{"compound": "MnRuRhAs", "space_group": "P4/nmm", "method": "r²SCAN", "volume per atom [Å³ per atom]": 13.8}
{"compound": "double perovskite Ba₂O₆OsY", "method": "r²SCAN", "volume per atom [Å³ per atom]": 14.7}